Sc-terminated ScSi(010) with F at the transition state for inward diffusion (axes c < a < b, the most weakly bound atom of an adsorbed layer of 5.2 F atoms/nm² (3 per cell), with the others left on the surface, between its most stable site up to 2.15 Å deep and that 2.15 to 4.3 Å deep) was studied in rev-vdW-DF2, where its frequency ν of the softer of the two F vibrations perpendicular to the diffusion path, host held fixed equals 257 cm⁻¹ and its frequency ν of the stiffer of the two F vibrations perpendicular to the diffusion path, host held fixed equals 387 cm⁻¹.